Calculations on a Zn atom (bonded to 3 O; 2.58 Å from the defect) at interstitial H (charge -1; as a hydroxyl; nearest metals Zn at 2.6 Å, Zn at 2.6 Å, Zn at 2.6 Å, Zn at 2.7 Å and Zn at 2.7 Å) in a-GaZnO (Ga:Zn = 2:1) with LAK on r²SCAN geometries (remark: such values missed their lab check; a learned potential made the glass; metals trap two of the electrons, and in HSE06 such forms are almost never as stable as charge +1; includes a lasting rearrangement of the glass) yield a ⁶⁷Zn quadrupole coupling C_Q (eQV_zz/h) of -21.9 MHz.

With r²SCAN, we obtain for a Zn atom (bonded to 4 O; 2.70 Å from the defect) at interstitial H (charge -1; as a hydroxyl; nearest metals Zn at 2.7 Å, In at 2.8 Å, Ga at 2.8 Å, In at 3.0 Å and Zn at 3.1 Å) in amorphous InGaZnO<sub>4</sub> with a low mass density of 5.24 g cm⁻³ (remark: such values missed their lab check; a learned potential made the glass; metals trap two of the electrons, and in HSE06 such forms are almost never as stable as charge +1; includes a lasting rearrangement of the glass) a ⁶⁷Zn quadrupole coupling C_Q (eQV_zz/h) of 26.9 MHz and an electric field gradient asymmetry parameter of 0.75.

With LAK on r²SCAN geometries, we obtain for a Zn atom (bonded to 5 O; to 4 O without the defect; 3.49 Å from the defect) at an O vacancy holding two H (charge 0; as two H on metals; the missing O was bonded to 4 Zn; nearest metals Zn at 1.9 Å, Zn at 2.0 Å, Zn at 2.1 Å, Zn at 2.1 Å and Zn at 3.7 Å) in amorphous oxide with a metal composition of In:Ga:Zn = 1:1:4 (remark: such values missed their lab check; a learned potential made the glass; includes a lasting rearrangement of the glass) a ⁶⁷Zn quadrupole coupling C_Q (eQV_zz/h) of 16.8 MHz.

Calculations on a Zn atom (bonded to 5 O; 2.26 Å from the defect) at interstitial H (charge +1; as a hydroxyl; nearest metals Zn at 2.3 Å, Zn at 2.4 Å, Ga at 2.5 Å, In at 2.9 Å and In at 2.9 Å) in amorphous oxide with a metal composition of In:Ga:Zn = 2:1:3 with r²SCAN (remark: such values missed their lab check; a learned potential made the glass) yield a ⁶⁷Zn quadrupole coupling C_Q (eQV_zz/h) of 22.7 MHz and an electric field gradient asymmetry parameter of 0.45.

With r²SCAN with semicore states, we obtain for a Zn atom (bonded to 5 O at 1.90 to 2.40 Å) in amorphous oxide with a metal composition of In:Ga:Zn = 3:1:1 (quenched sample no. 4, free of defects) (remark: such values missed their lab check; a learned potential made the glass) a ⁶⁷Zn quadrupole coupling C_Q (eQV_zz/h) of 18.9 MHz.

Calculations on a Zn atom (bonded to 4 O; 3.49 Å from the defect) at an O vacancy (charge 0; the missing O was bonded to 1 Ga and 2 Zn; nearest metals Ga at 1.5 Å, Zn at 1.6 Å, Zn at 2.0 Å, Zn at 3.5 Å and Zn at 3.6 Å) in amorphous oxide with a metal composition of In:Ga:Zn = 1:1:2 with HSE06 on r²SCAN geometries (remark: such values missed their lab check; a learned potential made the glass; the sign means little, as η is near 1) yield a ⁶⁷Zn quadrupole coupling C_Q (eQV_zz/h) of 23.9 MHz.

With r²SCAN, we obtain for a Zn atom (bonded to 4 O and 1 H; to 4 O without the defect; 1.88 Å from the defect) at an O vacancy holding one H (charge -1; as H on metal; the missing O was bonded to 1 In and 3 Zn; nearest metals Zn at 1.5 Å, Zn at 1.7 Å, Zn at 1.8 Å, Zn at 2.6 Å and Zn at 2.9 Å) in amorphous In-Zn oxide (In:Zn = 1:3) (remark: such values missed their lab check; a learned potential made the glass; metals trap two of the electrons, and in HSE06 such forms are almost never as stable as charge +1) a ⁶⁷Zn quadrupole coupling C_Q (eQV_zz/h) of -17.8 MHz and an electric field gradient asymmetry parameter of 0.84.

Calculations on a Zn atom (bonded to 4 O; 3.41 Å from the defect) at an O vacancy holding two H (charge 0; as two H on metals; the missing O was bonded to 1 In, 1 Ga and 1 Zn; nearest metals Zn at 1.5 Å, Ga at 2.0 Å, In at 2.2 Å, Ga at 2.8 Å and Zn at 3.7 Å) in amorphous oxide with a metal composition of In:Ga:Zn = 2:1:1 with r²SCAN (remark: such values missed their lab check; a learned potential made the glass) yield a ⁶⁷Zn quadrupole coupling C_Q (eQV_zz/h) of -24.3 MHz and an electric field gradient asymmetry parameter of 0.81.

Calculations on a Zn atom (bonded to 4 O; 2.68 Å from the defect) at an O vacancy (charge +2; the missing O was bonded to 1 In and 2 Zn; nearest metals In at 2.4 Å, Zn at 2.4 Å, Zn at 2.7 Å, In at 3.6 Å and In at 3.7 Å) in a-InZnO (In:Zn = 5:1) with r²SCAN (remark: such values missed their lab check; a learned potential made the glass) yield a ⁶⁷Zn quadrupole coupling C_Q (eQV_zz/h) of -23.5 MHz and an electric field gradient asymmetry parameter of 0.82.

Calculations on a Zn atom (bonded to 5 O at 1.97 to 2.14 Å) in amorphous oxide with a metal composition of In:Ga:Zn = 2:2:1 (quenched sample no. 1, free of defects) with r²SCAN (remark: such values missed their lab check; a learned potential made the glass) yield a ⁶⁷Zn quadrupole coupling C_Q (eQV_zz/h) of 9.1 MHz and an electric field gradient asymmetry parameter of 0.35.

Calculations on a Zn atom (bonded to 4 O at 1.91 to 2.10 Å) in amorphous oxide with a metal composition of In:Ga:Zn = 2:1:2 (quenched sample no. 3, free of defects) with r²SCAN with semicore states (remark: such values missed their lab check; a learned potential made the glass) yield a ⁶⁷Zn quadrupole coupling C_Q (eQV_zz/h) of 25.8 MHz.

Calculations on a Zn atom (bonded to 5 O; 3.61 Å from the defect) at an O vacancy (charge +2; the missing O was bonded to 2 Ga and 1 Zn; nearest metals Ga at 2.3 Å, Zn at 2.7 Å, Ga at 3.2 Å, Ga at 3.4 Å and Zn at 3.5 Å) in amorphous In-Ga-Zn oxide (In:Ga:Zn = 1:3:2) with r²SCAN (remark: such values missed their lab check; a learned potential made the glass) yield a ⁶⁷Zn quadrupole coupling C_Q (eQV_zz/h) of 5.2 MHz and an electric field gradient asymmetry parameter of 0.84.

With HSE06 on r²SCAN geometries, we obtain for a Zn atom (bonded to 4 O at 1.88 to 2.04 Å) in amorphous In-Ga-Zn oxide (In:Ga:Zn = 1:3:6) (defect-free, quenched sample 3) (remark: such values missed their lab check; a learned potential made the glass; the sign means little, as η is near 1) a ⁶⁷Zn quadrupole coupling C_Q (eQV_zz/h) of -23.4 MHz.

With HSE06 on r²SCAN geometries, we obtain for a Zn atom (bonded to 4 O; 2.83 Å from the defect) at an O vacancy holding one H (charge +1; as H on metal; the missing O was bonded to 3 In; nearest metals In at 2.0 Å, In at 2.5 Å, Zn at 2.8 Å, In at 2.9 Å and In at 3.3 Å) in amorphous In-Ga-Zn oxide (In:Ga:Zn = 4:2:3) (remark: such values missed their lab check; a learned potential made the glass) a ⁶⁷Zn quadrupole coupling C_Q (eQV_zz/h) of -20.9 MHz.

Calculations on a Zn atom (bonded to 4 O; 1.99 Å from the defect) at an O vacancy (charge +2; the missing O was bonded to 1 In and 3 Zn; nearest metals Zn at 2.0 Å, Zn at 2.2 Å, In at 2.4 Å, Zn at 2.7 Å and Zn at 3.3 Å) in a-InZnO (In:Zn = 1:2) with r²SCAN (remark: such values missed their lab check; a learned potential made the glass; includes a lasting rearrangement of the glass) yield a ⁶⁷Zn quadrupole coupling C_Q (eQV_zz/h) of 43.9 MHz and an electric field gradient asymmetry parameter of 0.30.

Calculations on a Zn atom (bonded to 5 O; 2.81 Å from the defect) at an O vacancy holding one H (charge -1; as H on metal; the missing O was bonded to 1 In and 3 Zn; nearest metals Zn at 1.6 Å, Zn at 1.8 Å, In at 2.0 Å, Zn at 2.2 Å and Zn at 3.1 Å) in amorphous oxide with a metal composition of In:Ga:Zn = 5:1:6 with r²SCAN (remark: such values missed their lab check; a learned potential made the glass; it may ionize in a larger cell; metals trap two of the electrons, and in HSE06 such forms are almost never as stable as charge +1) yield a ⁶⁷Zn quadrupole coupling C_Q (eQV_zz/h) of 28.2 MHz and an electric field gradient asymmetry parameter of 0.33.

Calculations on a Zn atom (with a share of the trapped electrons; neighbours O at 2.01, 2.02 and 2.11 Å; nearest metal Zn at 2.54 Å; 2.5 Å from the defect) at an O vacancy holding one H (charge -1; as H on metal; the missing O was bonded to 1 In and 3 Zn; nearest metals Zn at 1.8 Å, Zn at 2.2 Å, In at 2.3 Å, Zn at 2.5 Å and Zn at 3.1 Å) in amorphous In-Zn oxide (In:Zn = 1:5) with LAK on r²SCAN geometries (remark: such values missed their lab check; a learned potential made the glass; it may ionize in a larger cell; metals trap two of the electrons, and in HSE06 such forms are almost never as stable as charge +1) yield a ⁶⁷Zn quadrupole coupling C_Q (eQV_zz/h) of 15.0 MHz and an electric field gradient asymmetry parameter of 0.65.

With LAK on r²SCAN geometries, we obtain for a Zn atom (bonded to 4 O; 3.85 Å from the defect) at an O vacancy holding one H (charge +1; as H on metal; the missing O was bonded to 2 Ga and 1 Zn; nearest metals Ga at 1.7 Å, Zn at 2.9 Å, Ga at 3.0 Å, Zn at 3.4 Å and Zn at 3.4 Å) in amorphous Ga-Zn oxide (Ga:Zn = 1:2) (remark: such values missed their lab check; a learned potential made the glass; the sign means little, as η is near 1) a ⁶⁷Zn quadrupole coupling C_Q (eQV_zz/h) of -20.0 MHz.

Calculations on a Zn atom (bonded to 4 O; 3.39 Å from the defect) at interstitial H (charge -1; as a hydroxyl; nearest metals Zn at 2.5 Å, Zn at 2.5 Å, Zn at 2.6 Å, Zn at 2.6 Å and Zn at 3.1 Å) in a-GaZnO (Ga:Zn = 1:5) with LAK on r²SCAN geometries (remark: such values missed their lab check; a learned potential made the glass; metals trap two of the electrons, and in HSE06 such forms are almost never as stable as charge +1; includes a lasting rearrangement of the glass) yield a ⁶⁷Zn quadrupole coupling C_Q (eQV_zz/h) of 20.0 MHz.